When w-BeO:Zn with Zn at 50% of cation sites (zero stress, single Be24Zn24O48 SQS, lowest-energy unconstrained switching path found, 48 f.u. reversed) is calculated with LDA (remark: not checked against measurements), the ΔEsw (switching barrier) is 59.0 meV per formula unit.

We ran r2SCAN with HSE06 band edges on interstitial H in InAlP2 (space group P-4m2) (with the pure elements as reservoirs) (remark: a lower state may be missing; not checked against measurements) and found that its defect formation energy at mid-gap is 1.27 eV and its energetically most favorable charge state, Fermi level halfway between VBM and CBM is 1 e.

When Hg on the Ga site in zinc-blende GaP (spin-polarized, total moment 1 μB at charge state 0 and 0 μB at charge state -1) is calculated with HSE06 (remark: depends on the cell's size; such energies were too low in their lab check), the vertical emission energy for radiative capture of an electron by the defect in charge state 0 is 2.01 eV, the vertical photoionization energy for electron emission from charge state -1 is 2.14 eV, the vertical emission energy for radiative capture of a hole by the defect in charge state -1 is 0.12 eV and the vertical optical transition energy for hole ionization at q = 0 is 0.25 eV.

When C6H6-precovered Mo(110) (1.7 C6H6 per nm²) with adsorbed CH3CHOH (simulation cell of 1.75 nm² in the surface plane) is calculated with rev-vdW-DF2, the nearest surface Mo distance from adsorbate C is 2.34 angstrom, the nearest surface Mo distance from adsorbate H is 2.11 angstrom, the nearest surface Mo distance from adsorbate O is 2.26 angstrom, the maximum C-H bond length within the adsorbate is 1.15 angstrom, the intramolecular C–C bond length of the adsorbed species is 1.52 angstrom and the intramolecular C–O bond length of the adsorbed species is 1.50 angstrom.

When the vacancy-vacancy pair (Vac_O–Vac_O) in α-Al2O3 (spin-polarized, total moment 1 μB at charge state -1 and 0 μB at charge state -2) is calculated with DD-r2SCAN, the double acceptor level (1−/2−) above Ev is 8.76 eV and the double acceptor level (1−/2−) below Ec is 1.39 eV.

We ran r2SCAN-D4//ωB97X-D3(BJ) on gaseous Mo(CO)(PH3) (name: carbonyl(phosphine)molybdenum) (remark: not checked against measurements; a ground state's spin is unsure; the neutral has a lower form; this method's vertical and adiabatic electronic energies are in an impossible order, so at least one is poor) and found that its electron affinity (adiabatic, anion rearranged) is 2.31 eV.

When the CH2C–H bond-breaking step CH3C* → CH2C* + H* on Al-terminated D023-ZrAl3(110) is calculated with optB88-vdW//rev-vdW-DF2 (remark: not checked against measurements), the reaction energy with each species adsorbed separately is 0.00 eV.

When loss of one H atom from adsorbed COH to the surface, forming CO* and H*, on Al-terminated NiAl(100) is calculated with rev-vdW-DF2 (remark: this method missed its lab check; only an estimate, as no saddle converged), the ETS − EIS, with the adsorbed reactant as initial state is 0.70 eV.

When the Be-Mg pair (Be_Al–Mg_Al) in wurtzite AlN (space group P6_3mc) (charge -1, spin 1/2, about Cs symmetry, nucleus: N with 1 Be at 1.83 Å, 2 Al at 1.90 Å and 1 Mg at 2.20 Å, with the most spin) is calculated with HSE06, the atomic p spin population ρp (PAW sphere) is 0.444 electrons.

When hydroxylated MgO(111), with 13.1 bridging OH per nm², after adsorbing 2.2 HCl per nm² (0.92 nm² cell) is calculated with r2SCAN+rVV10, the mean Bader charge (added Cl held by hydrogen bonds alone) is -0.69 e.

When a surface Cu atom (bonded to O, and to C of the adsorbate; 0.5 Å below the adsorbate-free surface's top heavy atom) beside intact adsorbed Mo(CO)6 on bare Cu2O(111) (coverage 0.81 per nm²) is calculated with PBEsol ΔSCF on r2SCAN+rVV10 geometries (remark: its lab check passed, but had no case like this; another termination may be more stable; the surface is metastable, as it has a lower form; partly dissociated, with a bond stretched by over 18%; includes a rearrangement of the slab; its calibration, in a metal, may not carry over; a bond of the surface opens; less sure, as electrons probably drifted into a level that the hole pulls down; less sure for a transition metal in a compound), the EB(Cu 2p3/2) (adsorbate-free surface E_vac = 0, calibrated to one experimental line) is 938.28 eV.

When a Ga atom (bonded to 4 O and 1 H; to 5 O without the defect; 1.73 Å from the defect) at an O vacancy holding one H (charge -1; as H on metal; the missing O was bonded to 1 Ga and 3 Zn; nearest metals Zn at 1.7 Å, Ga at 1.7 Å, Zn at 1.8 Å, Zn at 2.1 Å and Zn at 3.7 Å) in amorphous ternary oxide containing gallium and zinc in a mole ratio of 1 to 1 is calculated with LAK on r2SCAN geometries (remark: such values missed their lab check; a learned potential made the glass; it may ionize in a larger cell; metals trap two of the electrons), the quadrupole interaction constant C_Q of the ⁷¹Ga nucleus is 10.1 MHz.

When the reaction HBr(g) → Br(surface) + 1/2 H2(g) on Br adsorbed on clean GaAs(110), coverage 11.8 nm⁻² (lateral cell area of 1.35 nm²) is calculated with HSE06//r2SCAN+rVV10 (remark: r2SCAN+rVV10 missed its lab check on metals; a rebuilt layer, which a real surface needn't reach), the avg. reaction energy, zero to current coverage is -0.61 eV.

We ran r2SCAN with half a core hole on an O atom (neighbours Ga at 1.83 Å (which has 4 O), In at 2.07 Å (6 O), In at 2.21 Å (6 O)) in amorphous In-Ga-Zn-O (In:Ga:Zn = 2:3:1) (quenched sample no. 3, free of defects, convolved with a 1 eV broadening function, energies calibrated on the observed peak of ZnO) (remark: such values missed their lab check; a learned potential made the glass) and found that its O K-edge absorption onset at a cross section of 0.25 Mb is 531.66 eV, its center of gravity of the O K-edge absorption from 528 to 548 eV is 538.93 eV, its O K-edge XANES peak energy (peak 1 of 3) is 533.3 eV, its E_peak (O K-edge XAS, 2nd of 3 peaks) is 538.7 eV and its E_peak (O K-edge absorption, peak 3 of 3) is 546.6 eV.

When the mean spectrum of 8 random O atoms in amorphous In-Ga oxide (In:Ga = 1:5) (defect-free, quenched sample 4, 1 eV broadening, energy scale calibrated to ZnO's measured peak) is calculated with r2SCAN with a full core hole (remark: not checked against measurements; a learned potential made the glass), the O K-edge XANES peak height (absolute cross section, peak 1 of 2) is 1.16 Mb and the X-ray absorption cross-section σ at the 2nd of 2 O K-edge peaks is 0.78 Mb.

We ran HSE06 on r2SCAN geometries on an Ru atom inserted into amorphous CaMgSi2O6 (charge state +1, EF at midgap, averaged over the lowest-energy site of each cell) (remark: not checked against measurements; a learned potential made the glass) and found that its solution energy relative to a free Ru atom is -2.33 eV.

When the band of the Si-O stretch of OH bonded to Si (mixed with the bend of OH bonded to Si; motion of the slab's own bonds; 5 modes per cell) at the reacting site before the step O-SiMe3* + MoO2Cl2 → O-MoO2Cl* + SiMe3Cl (earlier: SiMe3(NMe2) binds at O-H and loses NMe2 as HNMe2) on hydroxylated (101) face of α-cristobalite SiO2 with 4.9 OH nm⁻² present as single silanols (lateral cell size 1.6 nm²) is calculated with rev-vdW-DF2 (remark: not checked against measurements), the out-of-plane IR intensity per cell is 360 km/mol.

When Be on the Ta site in tetragonal N2TaTi (space group I4_1/amd) (alloy with ordered site occupancies) is calculated with optB86b-vdW on r2SCAN geometries (remark: not checked against measurements), the Be impurity formation energy, referenced to bulk Be and bulk Ta is 0.76 eV.

We ran r2SCAN-D4//ωB97X-D3(BJ) on the reaction of HfH2Cl2 with H2 to form HfH3Cl and HCl in the gas phase (remark: the same calculation in ωB97M-V missed its lab check on transition metals' reaction enthalpies) and found that its enthalpy change of the reaction at 298 K is 216.8 kJ mol⁻¹.

When a Ga atom (bonded to 4 O; 3.68 Å from the defect) at an O vacancy (charge +2; the missing O was bonded to 3 Ga; nearest metals Ga at 2.5 Å, Ga at 3.3 Å, Zn at 3.3 Å, Zn at 3.4 Å and Ga at 3.5 Å) in amorphous ternary oxide containing gallium and zinc in a mole ratio of 2 to 1 is calculated with HSE06 on r2SCAN geometries (remark: such values missed their lab check; a learned potential made the glass; includes a lasting rearrangement of the glass; the sign means little, as η is near 1), the quadrupole interaction constant C_Q of the ⁷¹Ga nucleus is 20.1 MHz.

When the gas-phase oxidative addition Rh(C2H4)2(acac) + SiH2Cl2 -> Rh(SiH2Cl)(C2H4)2(acac)Cl (acac = acetylacetonate) (acac: acetylacetonate) is calculated with ωB97X-D3(BJ), the entropy change of the reaction at 298 K and 1 bar is -159.6 J/(mol K) and the vibrational zero-point term in ΔrH is 3.1 kJ mol⁻¹.

When P on Te's site in ZnTe (space group F-43m) (charge -1, no free-carrier scattering, 1e20 defects/cm³) is calculated with r2SCAN + T-matrix and Boltzmann transport (remark: this method missed its lab check on dopants that give free carriers; the defect's scattering is probably a little low), the kL (T = 200 K) is 20.9 W/(m K), the kL (T = 400 K) is 10.7 W/(m K) and the kL (T = 600 K) is 6.82 W/(m K).

When a Si atom (bonded to 2 O at 1.63 to 1.71 Å, 1 N at 1.76 Å and 1 Si at 2.56 Å; 1.4 Å from the defect's centre; 2.0 Å into the amorphous SiO2 from the electrode's outer plane) at an O vacancy (2.0 Å into the amorphous SiO2 from the electrode's outer plane) in a stack of amorphous SiO2 between TiN(001) electrodes with 1.7 more O per nm² is calculated with LAK ΔSCF on r2SCAN geometries (remark: atoms' shifts narrowly missed their lab check; one small model of the interface; the frozen core made Si's shifts 12% too large in test molecules), the defect-induced shift in the Si 2p binding energy of the same atom is -0.80 eV.

When gaseous CH2FCH=CH2 (name: 3-fluoropropene) is calculated with binary-encounter-Bethe (BEB) theory on G0W0 levels//ωB97X-D3(BJ) (remark: not checked against measurements), the Maxwellian EII rate coefficient at kT_e = 2 eV is 1.3e-16 m³/s, the Maxwellian EII rate coefficient at kT_e = 3 eV is 1.2e-15 m³/s, the Maxwellian EII rate coefficient at kT_e = 5 eV is 8.7e-15 m³/s and the Maxwellian EII rate coefficient at kT_e = 10 eV is 5.1e-14 m³/s.